Within r²SCAN on r²SCAN+rVV10 geometries, a surface Ru atom (bonded to H and 9 Ru, and to C of the adsorbate; level with the adsorbate-free surface's top heavy atom) beside intact adsorbed Ru(EtCp)2 on uncovered (0001) face of ruthenium (at a coverage of 0.99/nm²) (remark: at best metastable, as a reacted form is lower) is found to have a ground-state Bader charge of Ru of -0.01 e and a QTAIM charge of Ru in the presence of the core hole, including the hole's charge of -0.28 e.

Within r²SCAN on r²SCAN+rVV10 geometries, a surface Ru atom (bonded to 6 Al and 4 Ru, and to Si of the adsorbate; level with the adsorbate-free surface's top heavy atom) beside reacted SiCl4 (split into Cl2Si (on Ru) and 2 × Cl (on Al and Ru)) on bare RuAl(110) surface (at a coverage of 1.00/nm²) (remark: other products may be lower) is found to have a ground-state Bader charge of Ru of -2.31 e and a QTAIM charge of Ru in the presence of the core hole, including the hole's charge of -2.16 e.